DFT results

- fluorine-terminated m-HfO₂(1̄11) with a F surface density of 18.3 nm⁻², ligand transfer F* + BCl3 → Cl* + BFCl2, which hands Cl to a top Hf atom (originally bonded to 5 F and 3 O; already with 2 Cl in place of as many F; already 2.8 Å from its original site), A = 1.31 nm² per surface cell: r2SCAN+rVV10 (remark: other bonds change too; the starting surface has a lower form; the surface is metastable, as it has a lower form) length of the new Cl-Hf bond in the product 2.53 Å
- HfF₄(100) surface with one added formula unit of HfF₄, ligand transfer F* + TiCl4 → Cl* + TiFCl3, which hands Cl to the added Hf atom (originally bonded to 6 F), A = 1.52 nm² per surface cell: r2SCAN+rVV10 length of the new Cl-Hf bond in the product 2.31 Å